Computed values

With DFT (PBEsol), we obtain for Fe₂CoPtB₄ [Pm, No. 6] an E_form of -0.3 eV atom⁻¹.
Calculations on Zr₅CoAl₃ [P6₃/mcm, No. 193] with DFT (PBE) yield an E_form of -0.4 eV atom⁻¹.
Calculations on Al₆P₅As [Cm, No. 8] with DFT (r2SCAN) yield an E_form of -0.7 eV atom⁻¹.
With PET-OMAD-S (machine-learned potential), we obtain for AuCd-type MoPt an E_form of -0.4 eV atom⁻¹.
With MACE-MPA-0 (machine-learned potential), we obtain for Na₂ZnGeO₄ [Pmm2, No. 25] an E_form of -1.6 eV atom⁻¹.
With DFT (PBEsol), we obtain for Zr₃TiO₈ [Pm3̄m, No. 221] an E_form of -3.3 eV atom⁻¹.
With SevenNet-0 (machine-learned potential), we obtain for Au₃Cu₃In₂Sn [P3m1, No. 156] (remark: doubtful: it relaxed to a cell whose proportions differ from the given one's by over 8%) an E_form of 0.0 eV atom⁻¹.
Calculations on ScGaN₂ [R3̄m, No. 166] with DFT-LDA yield an E_form of -1.4 eV atom⁻¹.
With TPSS, we obtain for Ga2InAlP4 [P3m1] (P3m1 order with 10% unlike pairs) (remark: doubtful: it includes the strain energy of another functional's geometry) an E_form of -0.4 eV atom⁻¹.
With r²SCAN+D3(BJ)+SOC, we obtain for La₃Ir₈Ag [R3m, No. 160] (remark: doubtful: it includes the strain energy of another functional's geometry) an E_form of -0.5 eV atom⁻¹.
With MACE-MPA-0 (machine-learned potential), we obtain for CaPbZrTiO₆ [P4mm, No. 99] an E_form of -2.9 eV atom⁻¹.
Calculations on Ta₂NbVGe₂ [P3m1, No. 156] with DFT (PBE) yield an E_form of 0.1 eV atom⁻¹.
With LAK, we obtain for Mn₂SeTe [P6̄m2, No. 187] (remark: doubtful: it includes the strain energy of another functional's geometry) an E_form of -0.5 eV atom⁻¹.
Calculations on MoVP₂I₂ [P6̄m2, No. 187] with LAK (remark: doubtful: it includes the strain energy of another functional's geometry) yield an E_form of -0.1 eV atom⁻¹.
With SevenNet-0 (machine-learned potential), we obtain for CaYSbS [P4/mmm, No. 123] an E_form of -1.5 eV atom⁻¹.
With PBE+U, we obtain for Rb₂Ca₂FeO₄ [C2/m, No. 12] an E_form of -2.2 eV atom⁻¹.
With DFT (PBEsol), we obtain for NaBaGaF₆ [P312, No. 149] (remark: doubtful: it includes the strain energy of another functional's geometry) an E_form of -3.1 eV atom⁻¹.
Calculations on Fe₂Co₄InSi [R3̄m, No. 166] with DFT (PBE) yield an E_form of -0.2 eV atom⁻¹.
Calculations on Si₄C₃Ge [P3m1, No. 156] with DFT-LDA (remark: doubtful: it includes the strain energy of another functional's geometry) yield an E_form of 0.1 eV atom⁻¹.
With DFT (PBEsol), we obtain for InAl₅P₆ [Cm, No. 8] (remark: doubtful: it includes the strain energy of another functional's geometry) an E_form of -0.5 eV atom⁻¹.
With DFT-LDA, we obtain for PtMn₂ [Immm, No. 71] (remark: not the ground state; doubtful) an E_form of -0.1 eV atom⁻¹.
With DFT (PBE), we obtain for KCu2AuO2 [Imm2] an E_form of -0.4 eV atom⁻¹.
Calculations on YPtIn [P-62m] with LAK (remark: doubtful: it includes the strain energy of another functional's geometry) yield an E_form of -1.1 eV atom⁻¹.
When IrO2 (P42/mnm) is measured, the formation enthalpy is -0.86 eV/atom. Calculations on fluorite-type iridium oxide with DFT (r2SCAN) yield an E_form of -0.5 eV atom⁻¹.
Calculations on Sr2RuSnO6 [P4/mmm] with AM05 (remark: doubtful) yield an E_form of -2.0 eV atom⁻¹.
When TaFe2 (P63/mmc) is measured, the formation enthalpy is -57.8 kJ/mol. With DFT (PBE), we obtain for C14 TaFe₂ an E_form of -0.2 eV atom⁻¹.
Calculations on LaSF [P4/nmm] with PET-MAD-S 1.6 (machine-learned potential) yield an E_form of -3.5 eV atom⁻¹.
Calculations on Tl₄Ga₄SSe₇ [P3m1, No. 156] with PBEsol+D3(BJ) (remark: doubtful: it includes the strain energy of another functional's geometry) yield an E_form of -0.3 eV atom⁻¹.
Calculations on rhombohedral double perovskite Ba₂BiTaO₆ with DFT (r2SCAN) yield an E_form of -2.8 eV atom⁻¹.
With DFT (PBE), we obtain for CdZn₂Te₃ [Imm2, No. 44] an E_form of -0.5 eV atom⁻¹.
With DFT (PBEsol), we obtain for Hf₂Zr₂N₃ [R3m, No. 160] an E_form of -1.7 eV atom⁻¹.
Calculations on Mg2NF [R3m] with DFT (PBEsol) yield an E_form of -1.5 eV atom⁻¹.